DFT results

r2SCAN meta-GGA gives 189Os Mössbauer spectroscopy of orthorhombic EuOsRhB<sub>2</sub> (F222, orthorhombic) an Os isomer shift relative to a ¹⁸⁹Ir source of -1.13 mm/s.